Q: What does r2SCAN meta-GGA give for rhombohedral Ga2ZnAu4Ca in R-3m, #166?
A: The unscreened plasma energy of free electrons is 6.27 eV, the least unscreened plasma energy over polarisations is 3.96 eV, the lowest plasmon is 11.63 eV, the plasmonic quality −ε1/ε2 at 633 nm is 0.64, the sunlight absorbed by an opaque piece is 27 % and the daylight through a 10 nm film is 25 %.

Task: estimate the r2SCAN meta-GGA result for Pd3GeBi2 in Cmc21.
Answer: unscreened plasma energy of free electrons 3.51 eV, least unscreened plasma energy over polarisations 2.75 eV, lowest plasmon 14.58 eV, plasmonic quality −ε1/ε2 at 633 nm 0.30, sunlight absorbed by an opaque piece 34 % and daylight through a 10 nm film 19 %

Task: estimate the r2SCAN meta-GGA result for tetragonal GaTc2Pa in P4/mmm, #123.
Answer: unscreened plasma energy of free electrons 5.96 eV, least unscreened plasma energy over polarisations 5.64 eV, lowest plasmon 16.41 eV, sunlight absorbed by an opaque piece 40 %, daylight through a 10 nm film 17 % and width of hyperbolic range 0.00 eV

Task: estimate the r2SCAN meta-GGA result for tetragonal ordered Zr0.5Ti0.5CuGe2 in P4mm, #99.
Answer: unscreened plasma energy of free electrons 4.10 eV, least unscreened plasma energy over polarisations 3.33 eV, lowest plasmon 17.66 eV, sunlight absorbed by an opaque piece 42 %, daylight through a 10 nm film 19 % and width of hyperbolic range 0.00 eV

Q: What does r2SCAN meta-GGA give for MgAg4Au in C2/m?
A: The unscreened plasma energy of free electrons is 8.17 eV, the least unscreened plasma energy over polarisations is 7.77 eV, the plasmonic quality −ε1/ε2 at 633 nm is 4.7, the sunlight absorbed by an opaque piece is 14 %, the daylight through a 10 nm film is 51 % and the width of hyperbolic range is 0.00 eV.

Task: estimate the r2SCAN meta-GGA result for CaAl in Cmcm.
Answer: unscreened plasma energy of free electrons 4.28 eV, least unscreened plasma energy over polarisations 2.45 eV, lowest plasmon 11.71 eV, plasmonic quality −ε1/ε2 at 633 nm 0.56, sunlight absorbed by an opaque piece 38 % and daylight through a 10 nm film 34 %

Task: estimate the r2SCAN meta-GGA result for GaMn2C MAX phase in P6_3/mmc, #194.
Answer: unscreened plasma energy of free electrons 2.62 eV, least unscreened plasma energy over polarisations 2.13 eV, lowest plasmon 13.41 eV, sunlight absorbed by an opaque piece 46 %, daylight through a 10 nm film 18 % and width of hyperbolic range 0.00 eV

Task: estimate the r2SCAN meta-GGA result for tetragonal Zn2PtNi in P4/mmm, #123.
Answer: unscreened plasma energy of free electrons 6.92 eV, least unscreened plasma energy over polarisations 6.09 eV, lowest plasmon 15.74 eV, plasmonic quality −ε1/ε2 at 633 nm 0.43, sunlight absorbed by an opaque piece 35 % and daylight through a 10 nm film 28 %

Q: What does r2SCAN meta-GGA give for cubic NiCa3Sr in Pm-3m, #221?
A: The unscreened plasma energy of free electrons is 3.18 eV, the lowest plasmon is 4.93 eV, the width of clear window above plasmon is 0.00 eV, the plasmonic quality −ε1/ε2 at 633 nm is 0.75, the sunlight absorbed by an opaque piece is 39 % and the daylight through a 10 nm film is 44 %.

Q: What does r2SCAN meta-GGA give for orthorhombic SnAu3Mg2La3 in Amm2, #38?
A: The unscreened plasma energy of free electrons is 2.61 eV, the least unscreened plasma energy over polarisations is 1.90 eV, the lowest plasmon is 11.72 eV, the plasmonic quality −ε1/ε2 at 633 nm is 0.16, the sunlight absorbed by an opaque piece is 42 % and the daylight through a 10 nm film is 23 %.

Task: estimate the r2SCAN meta-GGA result for tetragonal ZnAu2Nb in P4/mmm, #123.
Answer: unscreened plasma energy of free electrons 7.11 eV, least unscreened plasma energy over polarisations 5.53 eV, lowest plasmon 11.91 eV, plasmonic quality −ε1/ε2 at 633 nm 0.24, sunlight absorbed by an opaque piece 33 % and daylight through a 10 nm film 30 %

Measurements on Nb (Im-3m) find a plasma energy of 7.91 eV (from infrared Drude fit, optical).
Q: What does r2SCAN meta-GGA give for hexagonal Nb in P6_3/mmc, #194?
A: The unscreened plasma energy of free electrons is 3.14 eV, the least unscreened plasma energy over polarisations is 2.85 eV, the lowest plasmon is 20.32 eV, the sunlight absorbed by an opaque piece is 36 %, the daylight through a 10 nm film is 12 % and the width of hyperbolic range is 0.00 eV.